* Ru(0001) with one hcp-bound O atom per four top-layer Ru atoms (2×2 periodicity), surface Ru atom (bonded to O and 9 Ru, and to 2 C and W of the adsorbate; 0.9 Å below the adsorbate-free surface's top heavy atom) beside reacted W(CO)6 (split into C5O5W (on Ru) and CO (on Ru)), coverage 0.99 per nm²: PBEsol ΔSCF on r2SCAN+rVV10 geometries (remark: its lab check passed, but had no case like this; other products may be lower) Ru 3d5/2 binding energy (referenced to the Fermi level, calibrated to one measured line) 280.13 eV, ΔBE(Ru 3d5/2) vs. the substrate peak 0.14 eV